With r2SCAN ΔSCF on r2SCAN+rVV10 geometries, we obtain for a C atom (in a molecule with no bond to the surface; bonded to 3 H and N; one of 6 alike) of intact adsorbed ZrCp(NMe2)3 on CH<sub>3</sub>-functionalized a-SiO<sub>2</sub> with 4.1 Si-CH<sub>3</sub> sites per nm² (θ = 0.69 nm⁻²) (remark: not checked against measurements; one small patch, and a learned potential made the glass) a C 1s CLS w.r.t. C coordinated to 3 H and 1 N in the free CpZr(NMe2)3 molecule of -0.85 eV, an initial-state part of the C 1s shift (relative to C bonded to 3 H and N in gaseous ZrCp(NMe2)3) of -0.08 eV and a final-state (screening) part of the C 1s shift (relative to C bonded to 3 H and N in gaseous ZrCp(NMe2)3) of -0.77 eV.